{"formula": "O2 Ti1", "sg": "P4_2/mnm, tetragonal", "case": "[001](110) slip, interplanar spacing 0.71 Å at the slip plane", "xc": "r²SCAN", "slip vector length [Å]": 2.953}
{"formula": "Al1 Sb1", "sg": "F-43m, cubic", "case": "γ-line for a rigid shift of 1/6[11-2] on the (111) plane, glide set, ε∥ = −2% (biaxial, in the slip plane, tension positive)", "xc": "r²SCAN", "slip vector length [Å]": 2.472}
{"formula": "Ga1 N1", "sg": "P6_3mc, hexagonal", "case": "γ-line for a rigid shift of 1/3[1-100] on the (0001) plane, glide-set plane, n-type with a carrier density of 2×10²⁰ cm^-3", "xc": "r²SCAN", "slip vector length [Å]": 1.838}
{"formula": "As1 Ga1", "sg": "F-43m, cubic", "case": "γ-line for a rigid shift of 1/2[110] on the (001) plane, interplanar spacing 1.42 Å at the slip plane", "xc": "r²SCAN", "slip vector length [Å]": 4.008}